Ag2Ga2TeS3 (space group C2) | DFT (r2SCAN) (remark: signs depend on the cell's orientation) | electronic contribution to the Pockels coefficient r32 -2.30 pm/V | electronic contribution to the Pockels coefficient r43 -2.42 pm/V | electronic contribution to the Pockels coefficient r52 -1.97 pm/V | electronic contribution to the Pockels coefficient r63 -2.06 pm/V | electronic contribution to the Pockels coefficient r41 -1.93 pm/V | electronic contribution to the Pockels coefficient r22 -1.63 pm/V
SrPdTeO₆ (space group No. 149) | DFT (r2SCAN) | wavenumber of the highest-lying longitudinal polar phonon 690 1/cm
BaGeTeO₆ (space group No. 188), T = 300 K | DFT (r2SCAN) | frequency ω at which the normalized cumulative κL reaches 50% 67 1/cm | frequency ω at which the normalized cumulative κL reaches 90% 258 1/cm
LiB(OH)₄ (space group No. 61) | DFT (r2SCAN) | F_vib including zero-point energy at 50 K 189 meV/atom | F_vib including zero-point energy at 100 K 189 meV/atom | F_vib including zero-point energy at 200 K 185 meV/atom | F_vib including zero-point energy at 298 K 176 meV/atom | F_vib including zero-point energy at 600 K 129 meV/atom | F_vib including zero-point energy at 1000 K 26 meV/atom
Ca₄Mg₃H₁₄ (space group No. 189) | DFT (r2SCAN) (remark: without LO-TO splitting) | highest phonon wavenumber at q = 0 (without LO–TO splitting) 1527 1/cm
Ba₂Y₂O₅ (space group No. 12) | DFT (r2SCAN) (remark: without LO-TO splitting) | highest phonon wavenumber at q = 0 (without LO–TO splitting) 511 1/cm
ordered SrSe₀.₂S₀.₈ (space group No. 12), hole carriers | r²SCAN + SOC | Seebeck coefficient at 300 K and a carrier concentration of 1e+18 cm⁻³ 509 μV/K | Seebeck coefficient at 300 K and a carrier concentration of 1e+19 cm⁻³ 316 μV/K | Seebeck coefficient at 300 K and a carrier concentration of 1e+20 cm⁻³ 153 μV/K | Seebeck coefficient at 300 K and a carrier concentration of 1e+21 cm⁻³ 54 μV/K
LiSrBi (space group No. 62), T = 300 K | r²SCAN+rVV10 | third- to second-order force ratio F3/F2 in percent at classical thermal displacements 19 | 100 × τ_4ph⁻¹/τ_total⁻¹ for heat-carrying modes 17 | wave-like tunneling share of κL in percent 3